First-principles data

[AM05] TiAuZnAl (F-43m): density of states within about 0.2 eV of the Fermi level = 0.961 states/eV per atom, mean Fermi velocity = 2.273 10⁵ m/s
[PBEsol] La3PAs2 (No. 71): volume = 27.9 Å³/atom
[HSE06] AuGaSe2 (P42/m), +1% biaxial strain in the (110) plane: lattice constant c = 6.460 Å, density = 5.124 g/cm³, mean distance to the nearest neighbour = 2.430 Å, shortest distance from Se to its first shell of neighbours = 2.423 Å, longest distance from Se to its first shell of neighbours = 2.450 Å
[GW (G0W0@PBE)] K2S (Fm-3m): calculated band gap = 4.25 eV
[PBEsol] Ti2Mg (No. 139): lowest optical phonon at the zone centre (negative if imaginary) = 150.4 cm⁻¹
[PBEsol] Zr4CdGa (No. 97), -2% strain applied along the [110] axis: calculated band gap = 0.00 eV
[CHGNet 0.3.0+D3(BJ) (machine-learned potential)] K2Ba2BiSb (No. 115), -2.25% (100) biaxial strain, out-of-plane dimension fixed: energy relative to the unstrained cell = 6.350 meV/atom, mean in-plane stress, positive in tension = -1.075 GPa
[HSE06] wakefieldite (yttrium orthovanadate), under +1.5% shear between [001] and [100]: calculated smallest direct gap = 4.587 eV, energy relative to the unstrained cell = 0.466 meV/atom, shear stress = 0.752 GPa [experiment: unstrained YVO4 (I41/amd): optical gap = 4.0 eV (approximate absorption edge)]